Computed values

N on O's site next to Zn on Ga's site in InGaZnO4 in P2/m (Ga and Zn ordered in rows, charge +3, spin 1/2, on the O site with 1 Ga and 3 In at a mean 2.15 Å, about C1 symmetry, nucleus: O with 1 N at 1.34 Å, 1 Zn at 2.10 Å and 1 In at 2.32 Å, 1.34 Å from the atom with the most spin) was studied in r²SCAN on HSE06 geometries (remark: in a test radical the isotropic part was over 25% off the all-electron value), where its ¹⁷O isotropic hyperfine coupling constant equals -28.3 MHz and its ¹⁷O anisotropic hfi parameter (A∥ − a)/2 equals -31.8 MHz.
Within r²SCAN on HSE06 geometries, a manganese-for-hafnium substitution (MnHf) in monoclinic HfO2 (charge -2, spin 5/2, about C1 symmetry, nucleus: O with 2 Hf at 1.96 to 2.05 Å and 1 Mn at 2.09 Å, 2.09 Å from the atom with the most spin) (remark: in a test radical the isotropic part was over 25% off the all-electron value) is found to have a ¹⁷O isotropic hyperfine coupling constant of -9.34 MHz and a ¹⁷O anisotropic hfi parameter (A∥ − a)/2 of -1.32 MHz.
Interstitial F in α-quartz SiO2 in P3221 (charge 0, spin 1/2, about C1 symmetry, nucleus: O with 2 Si at 1.68 to 2.04 Å, with the most spin) was studied in DD-PBE0 on HSE06 geometries, where its ¹⁷O isotropic hyperfine coupling constant equals -65.1 MHz, its ¹⁷O anisotropic hfi parameter (A∥ − a)/2 equals -134 MHz, its ¹⁷O C_Q equals -13.9 MHz and its site spin magnetisation (Voronoi-cell integration) equals 0.873 electrons.
Within r²SCAN on HSE06 geometries, a hafnium–oxygen divacancy (VHf–VO) in ordered Hf0.5Zr0.5O2 in Pc (polar orthorhombic phase, Hf and Zr in alternate (001) planes, charge -1, spin 1/2, on the O site with 2 Hf and 1 Zr at a mean 2.11 Å, about C1 symmetry, nucleus: O with 2 Zr at 2.10 Å, 1 O at 2.22 Å and 1 Hf at 2.70 Å, with the most spin) (remark: this charge is never the stable one; in a test radical the isotropic part was over 25% off the all-electron value) is found to have a ¹⁷O isotropic hyperfine coupling constant of -79.4 MHz and a ¹⁷O anisotropic hfi parameter (A∥ − a)/2 of -100 MHz.